| Crystal | Space group | Functional | Result |
|---|---|---|---|
| Sr₂MgAu₄Ga₃ | P4̄m2, tetragonal | r²SCAN | DOS at E_F with SOC 0.49 per eV per atom |
| YNiAuSi₂ | I4̄m2, tetragonal | r²SCAN | DOS at E_F with SOC 0.35 per eV per atom |
| WFe₂B | Cmcm, orthorhombic | r²SCAN | DOS at E_F with SOC 0.42 per eV per atom; cohesion energy calculated with SO coupling 5.92 eV atom⁻¹ |
| La₃Pd₄Sn₄ | Immm, orthorhombic | r²SCAN | DOS at E_F with SOC 0.63 per eV per atom |
| Ta₄AlSiC₂ | P6̄m2, hexagonal | r²SCAN | DOS at E_F with SOC 0.29 per eV per atom; cohesion energy calculated with SO coupling 7.26 eV atom⁻¹ |
| Hf₂NbGe₆ | C222, orthorhombic | r²SCAN | DOS at E_F with SOC 0.27 per eV per atom |
| NiAuSn₄ | P2₁/c, monoclinic | r²SCAN | DOS at E_F with SOC 0.39 per eV per atom |
| TiRuPtCu | Pmmm, orthorhombic | r²SCAN | DOS at E_F with SOC 0.69 per eV per atom; cohesion energy calculated with SO coupling 5.47 eV atom⁻¹ |